r2SCAN+rVV10 run on β-ZrMo2O8(001) with a TaN(10-11) (P-6m2) overlayer (remark: this method failed a lab check: work of separation) finished: W_sep = 3.57 J/m²
r2SCAN+rVV10 run on orthorhombic PbZrO3(001) with a half-Heusler NbFeSb(100) overlayer finished: W_sep = 1.94 J/m², shortest nearest-neighbor distance across the interface = 1.90 Å, interface dipole (ID) = 0.479 eV